DFT results

We ran r²SCAN on HfMnGe (space group P-62m) and found that its largest atomic moment is 3.35 μB, its magnetisation is 0.66 T, its size of the spin polarisation at Fermi level is 2 % and its lead of parallel spins over the best other order is 84 meV per magnetic atom.

We ran r²SCAN on NpBi₃ (space group Pm-3m) and found that its largest atomic moment is 4.06 μB, its magnetisation is 0.00 T, its size of the spin polarisation at Fermi level is 0.00 % and its lead of parallel spins over the best other order is -20 meV per magnetic atom.

We ran r²SCAN+U on Mg₃₀FeVO₃₂ (space group P4/mmm) (remark: the magnetic order is undecided) and found that its largest atomic moment is 3.45 μB, its magnetisation is 0.14 T and its lead of parallel spins over the best other order is 0.0 meV per magnetic atom.

When YMn₂B₆ (space group Immm) is calculated with r²SCAN, the largest atomic moment is 1.94 μB, the magnetisation is 0.00 T, the size of the spin polarisation at Fermi level is 0.00 % and the lead of parallel spins over the best other order is -134 meV per magnetic atom.